Calculated properties

According to HSE, BaAlTe2F (space group P4/mmm) (same cell size and shape as BaScTe2F) has a density of states within about 0.2 eV of the Fermi level of 0.199 states/eV per atom.
At the HSEsol level, Hf2SiPTe2 (space group P-4m2) shows a density of states within about 0.2 eV of the Fermi level of 0.192 states/eV per atom.
At the LDA level, Ru2NiAl (space group Fm-3m) shows a density of states within about 0.2 eV of the Fermi level of 1.145 states/eV per atom and a mean Fermi velocity of 2.745 10⁵ m/s.
At the vdW-DF-cx level, Hf2Nb2WC5 (space group R3m) (+1.6% biaxial strain in the (0001) plane, other dimensions held) shows a calculated band gap of 0.00 eV.
According to r²SCAN, cubic antiperovskite Sr3SiO (space group Pm-3m) has a lattice constant a of 5.042 Å, a density of 3.976 g/cm³ and a mean distance to the nearest neighbour of 2.730 Å.
At the HSE level, PbCdSn2SeS3 (space group Cm) shows a calculated band gap of 0.78 eV.
At the HSE level, BaLuCuS2Se (space group Cmcm) (on the lattice of BaLaCuS2Se) shows a calculated band gap of 2.16 eV.
At the HSE level, Sc5Au3 (space group P4/mmm) shows a lowest optical phonon at the zone centre (negative if imaginary) of 44.50 cm⁻¹.